Calculated properties

NiSi (nickel monosilicide), (001) thin film, approximately 11 Å thick, with Co on the outermost Ni sites by DFT-PBE => mean distance to the closest neighbouring atom 2.312 angstrom, geometric thickness (center to center of the outermost atoms) 9.879 angstrom, distance from a substituent to the closest unsubstituted atom of the slab 2.222 angstrom
Sb2SeTe2(010) surface (C2/m), 6.3 Å thick film by DFT-PBEsol => mean distance to the closest neighbouring atom 2.725 angstrom, film thickness (nucleus to nucleus) 5.822 angstrom, min. internuclear distance 2.512 angstrom
TaNbN2(11-20) surface (P-6m2), 5.8 Å thick film by DFT (LDA) => mean distance to the closest neighbouring atom 2.086 angstrom, film thickness (nucleus to nucleus) 4.184 angstrom, min. internuclear distance 2.021 angstrom
TiSe (Pnma), (001) surface, 9.3 Å film by DFT-PBEsol => mean distance to the closest neighbouring atom 2.493 angstrom, film thickness (nucleus to nucleus) 8.209 angstrom, min. internuclear distance 2.443 angstrom
stishovite (silicon dioxide) (P4_2/mnm), (110) face, 5.9 Å thick film by DFT-r2SCAN => mean distance to the closest neighbouring atom 1.694 angstrom, film thickness (nucleus to nucleus) 5.487 angstrom, min. internuclear distance 1.654 angstrom
HgPb2Sn(010) surface (Cm), 6.8 Å thick film by DFT-PBEsol => mean distance to the closest neighbouring atom 3.013 angstrom, film thickness (nucleus to nucleus) 4.686 angstrom, min. internuclear distance 2.894 angstrom
Zr4CP4 (I4/mmm), (100) surface, 4.6 Å film by DFT-PBEsol => mean distance to the closest neighbouring atom 2.350 angstrom, film thickness (nucleus to nucleus) 2.763 angstrom, min. internuclear distance 1.990 angstrom
LiAgCl2(11-20) surface (R3m), 8.0 Å thick film by DFT-PBEsol => mean distance to the closest neighbouring atom 2.361 angstrom, film thickness (nucleus to nucleus) 6.692 angstrom, min. internuclear distance 2.288 angstrom
YInSSe2 (R3m), two-dimensional crystal, layer number N = 1 by PBE+D3(BJ) => mean distance to the closest neighbouring atom 2.704 angstrom, geometric thickness (center to center of the outermost atoms) 6.333 angstrom, lattice parameter a 4.001 angstrom
Pt3S2Se4 (C2/m), two-dimensional crystal, N = 2 layers by PBE+D3(BJ) => mean distance to the closest neighbouring atom 2.458 angstrom, geometric thickness (center to center of the outermost atoms) 7.620 angstrom, mean spacing of neighbouring layers 4.950 angstrom
FeCoB2(010) surface (Pmc2_1), 7.9 Å thick film by DFT-PBE => mean distance to the closest neighbouring atom 1.907 angstrom, film thickness (nucleus to nucleus) 6.810 angstrom, min. internuclear distance 1.676 angstrom
β-gallium(II) selenide, two-dimensional crystal, N = 3 layers by PBE+D3(BJ) => mean distance to the closest neighbouring atom 2.461 angstrom, geometric thickness (center to center of the outermost atoms) 20.87 angstrom, mean spacing of neighbouring layers 8.026 angstrom
Zr4TaC5(110) surface (I4/mmm), 9.2 Å thick film by DFT-PBEsol => mean distance to the closest neighbouring atom 2.236 angstrom, film thickness (nucleus to nucleus) 7.035 angstrom, min. internuclear distance 2.070 angstrom
Heusler LiIrGa2(110) surface, 4.3 Å thick film by DFT-PBEsol => mean distance to the closest neighbouring atom 2.545 angstrom, film thickness (nucleus to nucleus) 2.806 angstrom, min. internuclear distance 2.469 angstrom
3R-molybdenum(IV) sulfide, two-dimensional crystal, N = 5 layers by PBE+D3(BJ) => mean distance to the closest neighbouring atom 2.400 angstrom, geometric thickness (center to center of the outermost atoms) 27.17 angstrom, mean spacing of neighbouring layers 6.008 angstrom
beta-Sn (I41/amd), (110) surface, 6.3 Å film by DFT-PBE => mean distance to the closest neighbouring atom 3.018 angstrom, film thickness (nucleus to nucleus) 4.028 angstrom, min. internuclear distance 3.018 angstrom
TaVP2(100) surface (Imm2), 8.0 Å thick film by DFT-PBEsol => mean distance to the closest neighbouring atom 2.367 angstrom, film thickness (nucleus to nucleus) 6.535 angstrom, min. internuclear distance 2.223 angstrom
Nb2CN(100) surface (Imm2), 6.0 Å thick film by DFT-PBEsol => mean distance to the closest neighbouring atom 2.071 angstrom, film thickness (nucleus to nucleus) 4.537 angstrom, min. internuclear distance 1.987 angstrom
NaMnP(100) surface (P4/nmm), 5.6 Å thick film by DFT-PBEsol => mean distance to the closest neighbouring atom 2.485 angstrom, film thickness (nucleus to nucleus) 4.122 angstrom, min. internuclear distance 2.227 angstrom
FeSbAs(100) surface (Pmn2_1), 6.1 Å thick film by DFT-PBE (remark: doubtful) => mean distance to the closest neighbouring atom 2.345 angstrom, film thickness (nucleus to nucleus) 4.600 angstrom, min. internuclear distance 2.252 angstrom
Y2PtPdBi2(11-20) surface (R3m), 9.4 Å thick film by DFT-PBEsol => mean distance to the closest neighbouring atom 2.781 angstrom, film thickness (nucleus to nucleus) 7.431 angstrom, min. internuclear distance 2.680 angstrom
Ni, (111) film, about 14 Å thick, with Pd for the outermost Ni by DFT (LDA) => mean distance to the closest neighbouring atom 2.415 angstrom, geometric thickness (center to center of the outermost atoms) 12.29 angstrom, distance from a substituent to the closest unsubstituted atom of the slab 2.610 angstrom
Cd2SSe(11-20) surface (R3m), 6.4 Å thick film by DFT-PBE => mean distance to the closest neighbouring atom 2.546 angstrom, film thickness (nucleus to nucleus) 4.739 angstrom, min. internuclear distance 2.489 angstrom
Tl6TeO6 (R-3), (0001) surface, 7.5 Å film by DFT-PBE => mean distance to the closest neighbouring atom 2.174 angstrom, film thickness (nucleus to nucleus) 4.647 angstrom, min. internuclear distance 1.952 angstrom